- 4-atom Zn nanocluster on adsorbate-free beta-Si3N4(0001), most favorable adsorption geometry found, cluster unreacted with the surface: r2SCAN+rVV10 (remark: this method missed its lab check; the intact adatom is only metastable; the surface is metastable, as it has a lower form) binding energy per atom against isolated adatoms (positive if bound) 0.16 eV, energy to detach one atom as an isolated adatom -0.67 eV